We ran HSEsol on a defect pair of substitutional Sc on the Si site and substitutional Ga on the Si site in 4H-SiC (lowest-energy configuration for each charge state) (remark: the pair may not be bound; its two charges lie on unlike sites or axes; not checked against measurements) and found that its charge-state transition level (2-/1-) referenced to the VBM is 1.23 eV, its pressure dependence of the (-1/-2) level above E_V, d(E_T − E_V)/dP is 7 meV/GPa and its pressure coefficient of the energy separation from the (-1/-2) level up to the CBM is -5 meV/GPa.
When a defect pair of substitutional W on the Hf site and substitutional Al on the Hf site in m-HfO2 (lowest-energy configuration for each charge state) is calculated with r2SCAN meta-GGA (remark: its two charges lie on unlike sites or axes; not checked against measurements), the charge-state transition level (0/1+) referenced to the VBM is 2.62 eV, the pressure dependence of the (+1/0) level above E_V, d(E_T − E_V)/dP is 4 meV/GPa and the pressure coefficient of the energy separation from the (+1/0) level up to the CBM is 2 meV/GPa.
When Te on O's site in bixbyite In2O3 (Ia-3) (in its lowest form at each charge) is calculated with DD-r²SCAN (remark: not checked against measurements), the charge-state transition level (0/2+) referenced to the VBM is 2.68 eV, the pressure dependence of the (+2/0) level above E_V, d(E_T − E_V)/dP is 9 meV/GPa and the pressure coefficient of the energy separation from the (+2/0) level up to the CBM is 26 meV/GPa.
We ran DD-r²SCAN on a defect pair of substitutional Sn on the Ga site and substitutional Cd on the Ga site in GaN (lowest-energy configuration for each charge state) (remark: not checked against measurements) and found that its charge-state transition level (0/1+) referenced to the VBM is 0.35 eV, its pressure dependence of the (+1/0) level above E_V, d(E_T − E_V)/dP is -5 meV/GPa and its pressure coefficient of the energy separation from the (+1/0) level up to the CBM is 43 meV/GPa.
We ran r2SCAN meta-GGA on a defect pair of substitutional Hf on the Al site and substitutional F on the O site in corundum (Al2O3) (lowest-energy configuration for each charge state) (remark: its two charges lie on unlike sites or axes; not checked against measurements) and found that its charge-state transition level (0/1+) referenced to the VBM is 5.62 eV, its pressure dependence of the (+1/0) level above E_V, d(E_T − E_V)/dP is 26 meV/GPa and its pressure coefficient of the energy separation from the (+1/0) level up to the CBM is 24 meV/GPa.
We ran DD-RSH-CAM on substitutional Ta on the Zn site in Zn4SeS3 (P-43m, No. 215) (chemically ordered alloy) (remark: spin-orbit coupling matters here, and is left out; less sure for a partly filled d or f shell) and found that its charge-state transition level (2+/3+) referenced to the VBM is 0.86 eV, its charge-state transition level (2+/3+) under the CBM is 2.85 eV, its charge-state transition level (1+/2+) referenced to the VBM is 1.43 eV, its charge-state transition level (1+/2+) under the CBM is 2.28 eV, its charge-state transition level (0/1+) referenced to the VBM is 3.13 eV and its charge-state transition level (0/1+) under the CBM is 0.58 eV.
When substitutional Pb on the La site in C-type La2O3 (site 8a, first coordination shell 6 × O, average site–O distance 2.45 Å) is calculated with r²SCAN with HSE06 band edges (remark: spin-orbit coupling matters here, and is left out; r2SCAN misplaces the host's 4f levels; the host's gap may be too narrow; this method missed its lab check), the charge-state transition level (1-/1+) referenced to the VBM is 2.02 eV and the charge-state transition level (1-/1+) under the CBM is 2.90 eV.
We ran HSE06 hybrid DFT on a defect pair of substitutional Y on the Zr site and substitutional N on the O site in HfZrO4 (Pc, No. 7) (chemically ordered alloy, most stable configuration at every charge state) (remark: not checked against measurements) and found that its charge-state transition level (0/1+) referenced to the VBM is 2.01 eV, its pressure dependence of the (+1/0) level above E_V, d(E_T − E_V)/dP is -9 meV/GPa and its pressure coefficient of the energy separation from the (+1/0) level up to the CBM is 20 meV/GPa.
When substitutional Rh on the Nb site in ferroelectric LiNbO3 is calculated with r²SCAN with HSE06 band edges (remark: less sure for a partly filled d or f shell; a lower state may be missing; the host's gap is unsure), the charge-state transition level (3-/2-) referenced to the VBM is 4.44 eV and the charge-state transition level (3-/2-) under the CBM is 0.59 eV.
We ran DD-RSH-CAM on an interstitial Ti atom in orthorhombic Sb2Se3 (remark: a lower state may be missing; less sure for a partly filled d or f shell; this method missed its lab check) and found that its charge-state transition level (3+/4+) referenced to the VBM is 0.36 eV, its charge-state transition level (3+/4+) under the CBM is 1.01 eV, its charge-state transition level (2+/3+) referenced to the VBM is 1.01 eV and its charge-state transition level (2+/3+) under the CBM is 0.36 eV.
We ran r2SCAN meta-GGA on substitutional Rh on the Sn site in tetragonal rutile SnO2 (spin magnetic moments of 2 and 1 μB in charge states +1 and 0, respectively) (remark: this method missed its lab check) and found that its charge-state transition level (0/1+) referenced to the VBM is 0.49 eV and its charge-state transition level (0/1+) under the CBM is 1.28 eV.
When a freestanding 2H-phase WS2 monolayer with one S atom replaced by F under 4% in-plane biaxial tension is calculated with HSE06 hybrid DFT (remark: such values missed their lab check), the charge-state transition level (0/1+) referenced to the VBM is 0.48 eV, the charge-state transition level (0/1+) under the CBM is 0.90 eV and the (+1/0) charge transition level relative to the vacuum level is -5.41 eV.
When a defect pair of an interstitial Li atom and substitutional C on the O site in alpha-quartz SiO2 (P3_221, No. 154) (spin magnetic moments of 0 and 1 μB in charge states +3 and +2, respectively) is calculated with HSE06 hybrid DFT (remark: the same atoms are lower as another defect; one charge is never the lowest (negative U); the pair isn't bound at some charges; an unsure charge correction), the charge-state transition level (2+/3+) referenced to the VBM is 1.48 eV and the charge-state transition level (2+/3+) under the CBM is 6.34 eV.